First-principles data

B3LYP predicts that carbon dioxide (CO2) [P42/mnm] (under 2 GPa pressure) has a calculated lowest direct bandgap of 9.480 eV.

GW (G₀W₀@r2SCAN) predicts that SnGeSSe [Pm] has a calculated lowest direct bandgap of 1.056 eV.

TASK gives InCuTiCl6 [P312] a calculated lowest direct bandgap of 0.398 eV.

HSE06+D3(BJ) gives OsO2F4 [P61] (+1.5% biaxial strain in the (0001) plane, other dimensions held) a calculated lowest direct bandgap of 3.868 eV.

DD-r2SCANH predicts that C2H10N2Se5 [P21212] has a calculated lowest direct bandgap of 2.352 eV.

r2SCAN predicts that K2CdSiTe4 [I-42m] (under biaxial strain of +2% in the (110) plane) has a calculated lowest direct bandgap of 1.473 eV.

HSE06 predicts that silver gallium oxide (AgGaO2) [Pna21] has a calculated lowest direct bandgap of 1.927 eV and a median photon energy hν for optical transitions of 9.723 eV. When AgGaO2 (Pna21) is measured, the band gap is 2.18 eV (β, cristobalite structure).

GW (G₀W₀@r2SCAN) gives K2LaSbTe3S [Pm] a calculated lowest direct bandgap of 2.444 eV.

r2SCAN predicts that CaWSe4 [P2/c] has a calculated lowest direct bandgap of 0.540 eV.

LDA predicts that In2GaSe2S [P3m1] (under 0.5 GPa pressure) has a calculated lowest direct bandgap of 0.461 eV.

B1WC predicts that xenon difluoride (XeF2) [I4/mmm] (under 4 GPa pressure) has a calculated lowest direct bandgap of 3.940 eV.

PBE0-1/3 gives Sr2PtO4 [Cmmm] a calculated lowest direct bandgap of 4.452 eV.